Computed values

| crystal | space group | system | method | remark | E_form [eV/atom] | experimental value |
|---|---|---|---|---|---|---|
| tetragonal magnesium sulphide | P4_2/mnm, no. 136 | - | HSE06 | - | -1.53 | MgS (rock-salt, Fm-3m): formation enthalpy -351 kJ/mol (298 K) |
| rhombohedral Hf2Nb2Ti3C7 | R-3m, no. 166 | - | r2SCAN+SOC | doubtful: it includes the strain energy of another functional's geometry | -0.96 | - |
| hexagonal NiPdGe | P-62m, no. 189 | - | optB86b-vdW | doubtful: it includes the strain energy of another functional's geometry | -0.33 | - |
| orthorhombic CoCuInSb | Pmn2_1, no. 31 | - | LDA | - | 0.09 | - |
| hexagonal Ti6Si2C | P-62m, no. 189 | - | HSE06 | doubtful: it includes the strain energy of another functional's geometry | -0.73 | - |
| tetragonal LaYInGa | P4mm, no. 99 | - | PBEsol | - | -0.57 | - |
| monoclinic HfZrTaS6 | Cm, no. 8 | two-dimensional crystal, 1 monolayer | LDA | doubtful: it includes the strain energy of another functional's geometry | -1.51 | - |
| monoclinic TaNbMo10 | C2/m, no. 12 | - | HSE06 | - | -0.08 | - |
| monoclinic RhPt2Cu8 | C2/m, no. 12 | - | r2SCAN | - | -0.07 | - |
| MgHg4STe4 | I-4m2 | - | PBEsol+D3 | doubtful: it includes the strain energy of another functional's geometry | -0.19 | - |
| monoclinic Cd2P3I | C2/c, no. 15 | - | BEEF-vdW | doubtful: it includes the strain energy of another functional's geometry | -0.28 | - |
| Zr2Ni2Sb | P4/mbm | - | PBEsol | - | -0.62 | - |